First-principles data

formula  symmetry  system  theory  result  experiment
antiperovskite InSc3B  -  -  DFT-r2SCAN  density 4.22 g/cc; decomposition energy (negative if stable) 83 meV atom⁻¹; crystal binding energy relative to isolated atoms 4.62 eV per atom; total density of states (TDOS) at E_F 0.83 per eV per atom  -
In2HgCu2S5  Cm, No. 8  -  r2SCAN+rVV10  density 5.46 g/cc; decomposition energy (negative if stable) 15 meV atom⁻¹; crystal binding energy relative to isolated atoms 3.51 eV per atom  -
Zn2V2O7  P-1  -  DFT-r2SCAN  density 4.22 g/cc; decomposition energy (negative if stable) 13 meV atom⁻¹; crystal binding energy relative to isolated atoms 5.16 eV per atom  -
Pt4Ag5  I4/mmm  -  DFT-r2SCAN  density 15.01 g/cc; decomposition energy (negative if stable) 96 meV atom⁻¹; crystal binding energy relative to isolated atoms 4.10 eV per atom; total density of states (TDOS) at E_F 0.66 per eV per atom  -
InMg2F  P63/mmc, No. 194  spin-restricted  DFT-r2SCAN  density 4.19 g/cc; crystal binding energy relative to isolated atoms 2.77 eV per atom; total density of states (TDOS) at E_F 0.168 per eV per atom  -
Co4Gd2Sr2Ba4O15  Cc, No. 9  -  r2SCAN+U  density 6.30 g/cc; decomposition energy (negative if stable) -24 meV atom⁻¹  -
As2Se3  R-3m, No. 166  -  r2SCAN+D4  density 5.53 g/cc; decomposition energy (negative if stable) 43 meV atom⁻¹  As2Se3 (amorphous, glass): density = 4.69 g/cm³
Rh3Sc2Li  P-3m1, No. 164  -  DFT-r2SCAN  density 7.38 g/cc; decomposition energy (negative if stable) 13 meV atom⁻¹; crystal binding energy relative to isolated atoms 5.11 eV per atom; total density of states (TDOS) at E_F 0.45 per eV per atom  -
dolomite-type MgSnB2O6  -  -  DFT-r2SCAN  density 4.51 g/cc; decomposition energy (negative if stable) -22 meV atom⁻¹; crystal binding energy relative to isolated atoms 5.95 eV per atom  -
AlY3  Pm-3m, No. 221  -  DFT-r2SCAN  density 4.42 g/cc; decomposition energy (negative if stable) 67 meV atom⁻¹; crystal binding energy relative to isolated atoms 4.18 eV per atom; total density of states (TDOS) at E_F 0.79 per eV per atom  -
Pd5CaGe2  I4/mmm, No. 139  -  DFT-r2SCAN  density 9.18 g/cc; decomposition energy (negative if stable) 176 meV atom⁻¹; crystal binding energy relative to isolated atoms 4.27 eV per atom; total density of states (TDOS) at E_F 0.36 per eV per atom  -
Co3Ge2  R-3m  -  DFT-r2SCAN  density 8.24 g/cc; decomposition energy (negative if stable) 59 meV atom⁻¹; crystal binding energy relative to isolated atoms 4.41 eV per atom; total density of states (TDOS) at E_F 0.38 per eV per atom  -
Zn17Ca2  R-3m, No. 166  -  DFT-r2SCAN  density 6.59 g/cc; decomposition energy (negative if stable) 14 meV atom⁻¹; crystal binding energy relative to isolated atoms 1.74 eV per atom; total density of states (TDOS) at E_F 0.31 per eV per atom  -
AgLaOSe  P4/nmm, No. 129  -  r2SCAN+rVV10  density 7.20 g/cc; decomposition energy (negative if stable) -47 meV atom⁻¹; crystal binding energy relative to isolated atoms 5.48 eV per atom  -
Pd3Y4Si  Pmm2, No. 25  -  r2SCAN+rVV10  density 6.56 g/cc; decomposition energy (negative if stable) 24 meV atom⁻¹; crystal binding energy relative to isolated atoms 5.33 eV per atom; total density of states (TDOS) at E_F 0.67 per eV per atom  -
AgAsTeO6  P-31c, No. 163  -  DFT-r2SCAN  density 5.82 g/cc; decomposition energy (negative if stable) -27 meV atom⁻¹; crystal binding energy relative to isolated atoms 3.77 eV per atom  -
Zn3Ni2Ti3  P-62m, No. 189  -  DFT-r2SCAN  density 6.65 g/cc; decomposition energy (negative if stable) 48 meV atom⁻¹; crystal binding energy relative to isolated atoms 3.78 eV per atom; total density of states (TDOS) at E_F 0.72 per eV per atom  -
Sn4Zn4O11  P1, No. 1  -  DFT-r2SCAN  density 6.87 g/cc; decomposition energy (negative if stable) 128 meV atom⁻¹; crystal binding energy relative to isolated atoms 4.20 eV per atom  -
Fe4Er3Ge4  Immm, No. 71  -  DFT-r2SCAN  density 8.89 g/cc; decomposition energy (negative if stable) 32 meV atom⁻¹; total density of states (TDOS) at E_F 0.54 per eV per atom  -
Mn5Co6Si  Immm  -  DFT-r2SCAN  density 8.07 g/cc; decomposition energy (negative if stable) 49 meV atom⁻¹; crystal binding energy relative to isolated atoms 4.32 eV per atom; total density of states (TDOS) at E_F 0.49 per eV per atom  -
CuPdGe24Si32P6  P1, No. 1  -  DFT-r2SCAN  density 3.75 g/cc; decomposition energy (negative if stable) 76 meV atom⁻¹; crystal binding energy relative to isolated atoms 4.21 eV per atom  -
Ir3Co5  C2/c, No. 15  -  DFT-r2SCAN  density 14.76 g/cc; decomposition energy (negative if stable) 34 meV atom⁻¹; crystal binding energy relative to isolated atoms 5.59 eV per atom; total density of states (TDOS) at E_F 0.90 per eV per atom  -
Ti3Al5N8  R-3m, No. 166  -  DFT-r2SCAN  density 4.61 g/cc; decomposition energy (negative if stable) 251 meV atom⁻¹; crystal binding energy relative to isolated atoms 5.89 eV per atom; total density of states (TDOS) at E_F 0.25 per eV per atom  -
Nowotny–Juza ZnLiP  -  -  r2SCAN+rVV10  density 3.73 g/cc; decomposition energy (negative if stable) -132 meV atom⁻¹; crystal binding energy relative to isolated atoms 2.93 eV per atom  -
TlMn4S8  R-3m  -  DFT-r2SCAN  density 3.67 g/cc; decomposition energy (negative if stable) 0 meV atom⁻¹; crystal binding energy relative to isolated atoms 3.74 eV per atom; total density of states (TDOS) at E_F 0.42 per eV per atom  -
WAg2Se4  I-42m, No. 121  -  r2SCAN+rVV10  density 6.38 g/cc; decomposition energy (negative if stable) 94 meV atom⁻¹; crystal binding energy relative to isolated atoms 3.88 eV per atom  -
NiMgSc  Cmcm, No. 63  -  DFT-r2SCAN  density 3.81 g/cc; decomposition energy (negative if stable) 5 meV atom⁻¹; crystal binding energy relative to isolated atoms 3.78 eV per atom; total density of states (TDOS) at E_F 0.63 per eV per atom  -
RuZr3O  Cmcm, No. 63  -  DFT (LDA)  density 8.15 g/cc; decomposition energy (negative if stable) 53 meV atom⁻¹; total density of states (TDOS) at E_F 0.53 per eV per atom  -
K3GeTe3  C2/c  -  r2SCAN+rVV10  density 3.70 g/cc; decomposition energy (negative if stable) -48 meV atom⁻¹; crystal binding energy relative to isolated atoms 3.00 eV per atom  -
Cs16IF15  Fm-3m, No. 225  -  DFT-r2SCAN  density 4.99 g/cc; decomposition energy (negative if stable) 117 meV atom⁻¹; crystal binding energy relative to isolated atoms 3.45 eV per atom  -
Ta16Sc15BiO64  C2, No. 5  -  DFT-r2SCAN  density 7.06 g/cc; decomposition energy (negative if stable) 8 meV atom⁻¹; crystal binding energy relative to isolated atoms 7.28 eV per atom  -
Be2Zr  P6/mmm, No. 191  -  DFT-r2SCAN  density 4.43 g/cc; decomposition energy (negative if stable) 23 meV atom⁻¹; crystal binding energy relative to isolated atoms 4.62 eV per atom; total density of states (TDOS) at E_F 0.56 per eV per atom  density = 4.429 g/cm³ (X-ray density)